Computed values

YScRh [P-62m] by r2SCAN → atomic volume 21.9 Å³/atom
TaPd5Al4 [P4/mmm] by r2SCAN → K_0 183 GPa
monoclinic Cs2Ag2PuTe4 [C2/m, monoclinic] by HSE06 (remark: HSE06 closes the semilocal gap, though in our runs on magnetic salts it nearly always widened so narrow a gap, so its electrons may have settled in another state) → theoretical energy band gap 0.00 eV
cubic Fr2SnI6 [Fm-3m, cubic] by r²SCAN+rVV10 → atomic volume 44.3 Å³/atom
cubic GaAl3As4 [P-43m, cubic] by HSE06 → theoretical energy band gap 1.90 eV [experimental value: Ga0.25Al0.75As (alloy, F-43m): band gap = 2.0 eV (300 K, indirect, Schottky barrier photoresponse)]
orthorhombic Ca3GaAl [Cmcm, orthorhombic] by r2SCAN → worst-axis resistivity scaling figure of merit ρ_0 × λ 18.2 ×10⁻¹⁶ Ω m²
Y2AgTe [Cmcm] by r²SCAN+rVV10 → elastic modulus c44 34.3 GPa, elastic modulus c55 65.0 GPa, elastic modulus c66 22.0 GPa
monoclinic LiBaPuO5 [C2/c, monoclinic] by r2SCAN → effective mass of electrons at an angle of 3° to the crystallographic c axis 2.2 mₑ, m_e* (3° from a*) 8.9 mₑ
trigonal InAlTeO6 [P-31c, trigonal] by r²SCAN shifted to the HSE06 gap → n_o(589 nm) 1.93, refractive index n_c at 589 nm 1.88
tetragonal ScIr5Al4 [P4/mmm, tetragonal] by r2SCAN → V_zz(Sc) -2.21 ×10²¹ V/m², asymmetry parameter η of the Sc EFG tensor 0.00, Sc NQCC (absolute value) 11.7 MHz, highest Sc NQR frequency 2.52 MHz
trigonal AuSnTe [P3m1, trigonal] by r²SCAN+rVV10 → Au–Sn nearest-neighbor distance 2.80 Å, Au–Te nearest-neighbor distance 2.87 Å
Ti4Ta2Nb2Mo [P-1] by r2SCAN → average Bader volume per Ti atom 12.4 Å³, average Bader volume per Ta atom 21.1 Å³, average Bader volume per Nb atom 20.8 Å³, average Bader volume per Mo atom 22.1 Å³